First-principles data

Within DFT (r2SCAN), SrAg₉Zn₃ (space group C2/m, no. 12) is found to have a free-carrier plasma energy without interband screening of 6.06 eV, a minimum Drude plasma frequency over polarization directions of 5.84 eV, a first (lowest) plasmon energy of 7.46 eV, a localized surface plasmon resonance quality factor −ε1/ε2 at 633 nm of 1.8, a solar energy absorption of an opaque layer of 18 % and a fraction of daylight transmitted by a 10-nm-thick film of 35 %.
YbRu₂P₂ (space group I4/mmm, no. 139) was studied in DFT (r2SCAN), where its free-carrier plasma energy without interband screening equals 3.81 eV, its minimum Drude plasma frequency over polarization directions equals 3.46 eV, its first (lowest) plasmon energy equals 18.23 eV, its solar energy absorption of an opaque layer equals 49 %, its fraction of daylight transmitted by a 10-nm-thick film equals 32 % and its spectral width of the hyperbolic regime equals 0.00 eV.
Sc3Au2Hg3 (space group P-62m) was studied in DFT (r2SCAN), where its free-carrier plasma energy without interband screening equals 4.74 eV, its minimum Drude plasma frequency over polarization directions equals 3.79 eV, its first (lowest) plasmon energy equals 5.29 eV, its localized surface plasmon resonance quality factor −ε1/ε2 at 633 nm equals 0.22, its solar energy absorption of an opaque layer equals 38 % and its fraction of daylight transmitted by a 10-nm-thick film equals 30 %.
Within DFT (r2SCAN), HfCoRu2B (space group P4/mmm) is found to have a free-carrier plasma energy without interband screening of 3.13 eV, a first (lowest) plasmon energy of 13.85 eV, a solar energy absorption of an opaque layer of 51 %, a fraction of daylight transmitted by a 10-nm-thick film of 21 %, a spectral width of the hyperbolic regime of 0.00 eV and a ⟨ε2^inter⟩ (800–2500 nm) of 21.